Calculated properties

ordered Ba0.5Sr0.5HfO3 [I-42m, #121] / HSE06 / calculated min. direct gap 5.50 eV
CaRh2Ge2 [I4/mmm], (103) surface / r2SCAN / E_vac − EF 4.07 eV
Pb2LaF7 [P1, #1] / r2SCAN / net magnetization 0.00 μB per atom
Mo3O2S6 [P321, #150] / DD-r2SCANH with spin-orbit coupling / calculated VBM–CBM gap 1.74 eV
TaAsS2 [R-3m] / r2SCAN / average volume per atom 22.0 Å³/atom
ZnBe2O3 [Cmc21], (310) surface / r2SCAN / E_surf 1.37 J/m2
Co2Al9 [P21/c, #14] / r2SCAN / average volume per atom 14.7 Å³/atom
Cs2GaF5 [P4/mmm, #123] / r2SCAN / calculated min. direct gap 6.64 eV